[r²SCAN+rVV10] C₃₀H₃₂N₂ (space group #2): bulk modulus B = 11 GPa
[HSE06] Mn2HfTe4 (space group C2/m): calculated energy band gap = 0.33 eV